Computed values

Compound; Symmetry; Case; Theory; Remark; Result
Sr2Pd4Sn3As; P-4m2; neutral Sr interstitial, 30-atom cell, from the pure elements; r2SCAN+SOC; doubtful: it includes the strain energy of another functional's geometry; E_form 2.3 eV
YAl3O6; C2/c; (100) surface, 9.6 Å film; WC; doubtful: it includes the strain energy of another functional's geometry; surface formation energy 2.0 J m-2
TaPd2; Immm; (100) surface, 5.7 Å film; r2SCAN; -; surface formation energy 2.4 J m-2
IrRhZnSi; F-43m, cubic; -; HSE06; -; calculated energy gap 0.0 eV
Ta2WTiC4; Cmmm, orthorhombic; neutral V_{Ti} defect, 32-atom supercell, elemental reference states; r2SCAN; -; E_form 4.7 eV
NbIr8; I4/mmm; (110) surface, 11.6 Å film; HSE06; -; calculated energy gap 0.0 eV
InGa2AlAs4; Pmm2; Si substituting for Ga (site 1 of 2), 1 in 8; PET-OMat-S+D3(BJ) (machine-learned potential); -; ΔE_sub 0.9 eV
Ca2YAl9; R-3m, rhombohedral; neutral Ca_{Al} defect (site 2 of 3), 48-atom supercell, elemental reference states; LDA; doubtful: it includes the strain energy of another functional's geometry; E_form 0.5 eV
TaCo8; I4/mmm, tetragonal; (110) face, 10.6 Å thick; HSE06; -; calculated energy gap 0.0 eV
SnSeTe; Pnma, orthorhombic; Bi_{Sn} defect, on 1 of 8 sublattice sites; HSE12s; -; DOS near E_F (about ±0.4 eV) 0.181 states/eV per atom
SrLa2P; Cm, monoclinic; neutral V_{P} defect, 36-atom supercell, elemental reference states; PBEsol; -; E_form 4.0 eV
CaZn11; I41/amd, tetragonal; Hg_{Zn} defect (site 3 of 3), on 1 of 22 sublattice sites; HSE06; -; ΔE_sub 0.2 eV
WTi2SiC4; P3m1, trigonal; (11-20) face, 6.5 Å thick; LDA; -; E_vac − E_CBM 3.8 eV
Sc4SbTe4; C2/m, monoclinic; neutral V_{Te} defect (5-fold site), periodic cell with 27 atoms; r2SCAN+rVV10; -; DOS near E_F (about ±0.4 eV) 0.451 states/eV per atom
CrMn2SbO6; P21/c, monoclinic; -; SOGGA11; not the ground state; "calculated largest gap near E_F 0.875 eV; calculated highest occupied to lowest unoccupied eigenvalue gap 0.875 eV"
Zr4CoGa; P4/mcc, tetragonal; -; r2SCAN+rVV10; -; DOS near E_F (about ±0.4 eV) 1.188 states/eV per atom
Ba2ZrTiO6; Fm-3m; neutral Li interstitial, 40-atom cell, from the pure elements; mBEEF; doubtful: it includes the strain energy of another functional's geometry; E_form 1.2 eV
Sn4GeSi9; Cm, monoclinic; neutral V_{Si} defect (site 8 of 9), periodic cell with 42 atoms; r2SCAN; doubtful: a label or description may not fit the structure that was computed; DOS near E_F (about ±0.4 eV) 0.152 states/eV per atom
AgNCO; R-3, rhombohedral; In_{Ag} defect, on 1 of 6 sublattice sites; OFR2; doubtful: it includes the strain energy of another functional's geometry; ΔE_sub 0.0 eV
CrPdAs; Pnma, orthorhombic; -; PBEsol; -; "unit-cell edge length a 6.242 Å; b-axis length 3.775 Å; c-axis lattice parameter 7.544 Å; calculated density 8.719 g/cm³; nearest-neighbor distance averaged over all atoms 2.455 Å; shortest nearest-neighbor distance 2.407 Å"
La8IrPt5; I-4, tetragonal; -; HSE06; -; DOS near E_F (about ±0.4 eV) 0.706 states/eV per atom
Ba2Ag; Pnma, orthorhombic; (010) face, 4.8 Å thick; PBEsol; -; surface formation energy 0.4 J m-2
Bi3Te2S; P-3m1; Cr substituting for Bi (next to 3 Bi), 1 in 18; r2SCAN+D3(BJ); doubtful: the moment doesn't fit the electron count, so bands are partly filled on this k-mesh; "total spin moment per cell 3.444 μB; largest atomic spin magnetic moment 3.941 μB"
Ta3Si2; P4/mbm; -; HISS; -; DOS near E_F (about ±0.4 eV) 0.388 states/eV per atom
Mg2Zr2Zn; I4/mmm, tetragonal; -; PBEsol; -; DOS near E_F (about ±0.4 eV) 0.754 states/eV per atom
ordered Hf0.5Ti1.5Al; P-3m1, trigonal; Ta_{Hf} defect, on 1 of 6 sublattice sites; r2SCAN; -; "unit-cell edge length a 4.593 Å; c-axis lattice parameter 5.628 Å; mean dopant–neighbour distance over the 14 closest atoms 2.962 Å; per-atom volume change ΔV/V_0 -0.711 %"
CuGa4AlTe8; P-42m, tetragonal; -; r2SCAN; -; "unit-cell edge length a 5.951 Å; c-axis lattice parameter 12.05 Å"
Nb2CuCS2; P3m1, trigonal; (11-20) face, 8.3 Å thick; HSE06; -; DOS near E_F (about ±0.2 eV) 0.231 states/eV per atom
MgFeCr4O8; Imm2, orthorhombic; neutral V_{O} defect (site 2 of 4), periodic cell with 28 atoms; PBEsol; -; "average outward movement of the atoms coordinating the defect site -0.118 Å; max. displacement of host atoms 0.258 Å"
InAl3P4; Pm; neutral In-on-P antisite (site 1 of 4), 32-atom cell; r2SCAN; -; "total spin moment per cell 2 μB; largest atomic spin magnetic moment 0.247 μB"
NaTcCl6; R-3m, rhombohedral; -; PET-MAD-S 1.6 (machine-learned potential); -; V/N 31 Å³/atom
Nb2Ti3C5; C2/m, monoclinic; (110) face, 8.7 Å thick; r2SCAN+D3(BJ)-ATM; -; calculated energy gap 0.0 eV